Calculated properties

Sb2Se2Te [C2/m, monoclinic] by PBE+D3(BJ) → lattice constant a 7.124 Å, lattice constant b 4.111 Å, lattice constant c 9.830 Å, density 6.288 g/cm³, mean distance to the nearest neighbour 2.879 Å, mean distance from Se to its 3 nearest neighbours 2.816 Å
alpha-MgCl2 [R-3m], neutral Cl vacancy, 36-atom cell, Mg-rich by SevenNet-l3i5+D3(BJ) (machine-learned potential) → formation energy 0.34 eV
NaSnP [P63mc], (11-20) surface, 7.7 Å film by HSE06@PBE → ionization potential 4.00 eV
ordered Zr0.75Ti0.25N [P4/mmm, tetragonal], neutral zirconium-site vacancy (site 2 of 2), 32-atom supercell at +0.75% equibiaxial strain parallel to (001), pure elements as reservoirs by r2SCAN+SOC (remark: doubtful: it includes the strain energy of another functional's geometry) → formation energy 3.13 eV
ordered Ga0.5Al0.5P0.5As0.5 [Pmm2, orthorhombic], neutral arsenic-site vacancy, cell size N_atoms = 32 by DFT (r2SCAN) → calculated gap between filled and empty levels 0.000 eV
EuCo2Al9 [P6/mmm, hexagonal], neutral cobalt-site vacancy, 24-atom supercell, referenced to the pure elements by DFT-PBE → formation energy 2.26 eV
ordered Ga0.5Al0.5Sb0.5As0.5 [I2_12_12_1, orthorhombic] by PBEsol+D3 → hole mass (harmonic mean over directions) 0.096 m_e
PdSe [P4_2/m, tetragonal] by DFT (LDA) → density of states within about 0.4 eV of the Fermi level 0.224 states/eV per atom
Cd2ZnTe3(11-20) surface [P3m1, trigonal], d_slab = 6.8 Å by AM05 → ionization potential 5.28 eV
SnSi3 [P3m1] by DFT-PBEsol → volume 23.3 Å³ per atom
Y2Sc3InN6 [Pm], neutral Y vacancy (site 1 of 2), 36-atom cell by DFT (r2SCAN) → net spin moment of the cell 1.028 μB, largest spin moment on one atom 0.146 μB
Na2FeCoF6 [C2/m, monoclinic], neutral fluorine-site vacancy (next to 1 Co, 1 Fe and 2 Na), 30-atom supercell, referenced to the pure elements by AM05 (remark: doubtful: it includes the strain energy of another functional's geometry) → formation energy 4.90 eV